Computed values

| crystal | space group | system | experiment | functional | remark | electron affinity [eV] |
|---|---|---|---|---|---|---|
| (100)-oriented BiSr4Te2Br surface | I4/mmm | 16.4 Å film | - | AM05 | - | 1.90 |
| ZnO | Pnma | (001) surface, 5.2 Å film | ZnO (P63mc): electron affinity 4.2 eV (approximate) | HSE06 | - | 3.08 |
| AsS2 | - | neutral S vacancy (next to 1 S) in a sheet, 30-atom cell | - | r²SCAN | - | 3.79 |
| (001)-oriented sodium bifluoride surface | Pnnm | 6.9 Å film | - | SCAN | - | 1.24 |
| SnHfSe4 | P21/m | 2D form, 1 layer | - | HSEsol | - | 5.09 |
| PtGeS | Pca21 | (100) surface, 5.9 Å film | - | LDA | - | 4.97 |
| SrGe2P2 | R-3m | 2D form, 2 layers | - | r2SCAN+rVV10 | - | 3.92 |
| Eu2H3Br | P-3m1 | (11-20) surface, 5.9 Å film | - | PBEsol | - | 1.70 |
| Bi2Sb2S3Se3 | - | P at the Sb position (6-fold site) in a sheet, 1 in 12 | - | PBEsol | doubtful | 4.57 |
| (010)-oriented TiV2O5 surface | Cmcm | 9.6 Å film | - | HSE06 | - | 3.59 |
| USb2O6 | C2/m | 2D form, 1 layer | - | r2SCAN+D3(BJ) | - | 4.16 |
| (010)-oriented Ag2ClBr surface | Fmm2 | 5.9 Å film | - | WC | - | 3.97 |